Compound; Space group; Case; Theory; Result
Hf3ZrN4; Cmmm; neutral Hf vacancy (site 1 of 2), 32-atom cell; PBE; density of states within about 0.4 eV of the Fermi energy 0.272 states/eV per atom
Co2PtNi9; P4/mmm; -; LAK; "density of states within about 0.4 eV of the Fermi energy 0.942 states/eV per atom; electron spin polarization in an energy window around EF -70.90 %; max. atomic spin moment ms 2.105 μB"
bismuth oxytelluride; I4/mmm, tetragonal; Bi_Te⁰, supercell size: 25 atoms; LDA; density of states within about 0.4 eV of the Fermi energy 0.161 states/eV per atom
titanium niobium aluminum carbide (TiNbAlC); P-6m2, hexagonal; Sn_Al (next to 6 Al and 6 Nb), sublattice concentration 1/8; PBEsol; density of states within about 0.4 eV of the Fermi energy 0.378 states/eV per atom